Computed values

With r²SCAN, we obtain for orthorhombic MnAl₆ an atomic volume of 15.2 Å^3/atom. With r²SCAN, we obtain for Fe3Ir13 (Amm2) an atomic volume of 13.9 Å^3/atom. With r²SCAN, we obtain for Lu₃Mn₄Ge₄ (#71) an atomic volume of 18.1 Å^3/atom. Calculations on Mg2Si5N8 (Cc) with r2SCAN+rVV10 yield an atomic volume of 11.2 Å^3/atom.